Within HISS, the (101̄0) facet of CoPdSb₂ (P3̄m1) (6.8 Å thick) is found to have a computed band gap of 0.0 eV. Within PBEsol, a neutral vacancy on the Li sublattice (V_Li) (site 2 of 2) in NaLi₂BiBr₆ (R3) (40-atom cell, μ_i = μ_i(pure element)) is found to have a formation energy E_f of 3.9 eV. The (101̄0) facet of Pt₃B₂ (R3̄c) (5.1 Å thick) was studied in PET-OMAD-S (machine-learned potential), where its γ_surf equals 1.5 J/m^2. LaH₂I (P3̄m1) was studied in LDA (remark: doubtful: it includes the strain energy of another functional's geometry), where its E_f equals -1.2 eV/atom. The (001) facet of Pu₂Pt (Pnma) (18.4 Å thick) was studied in PBEsol, where its mean nearest-neighbor separation equals 2.878 Å, its slab thickness between the outermost nuclei equals 16.81 Å and its shortest interatomic distance equals 2.782 Å. Within HSE03, a (100) surface slab of Pd₈CuIn₂ (approximately 13 Å thick, indexed in the unit cell of the ordered structure) is found to have a computed band gap of 0.0 eV. Ni₂GaP (P2₁/c) was studied in PBEsol, where its E_f equals -0.5 eV/atom. Within MACE-MPA-0 (machine-learned potential), a neutral N interstitial defect (Nᵢ) in hP16-WB₃ (48-atom supercell, B-rich conditions) is found to have a formation energy E_f of 1.9 eV. Within r²SCAN+SOC, the (100) facet of Pt₂GeBi (Pbcm) (7.8 Å thick) is found to have a γ_surf of 0.3 J/m^2. The (100) facet of Co₃Ni (Pmmn) (7.9 Å thick) was studied in HSE06, where its computed band gap equals 0.0 eV. Within PBEsol, the (110) facet of SrCu₃Ge₂ (C2/m) (11.6 Å thick) is found to have a γ_surf of 1.2 J/m^2. The (112̄0) facet of Pb₄SnS₅ (R3̄m) (4.2 Å thick) was studied in PET-OMat-S (machine-learned potential), where its γ_surf equals 0.2 J/m^2.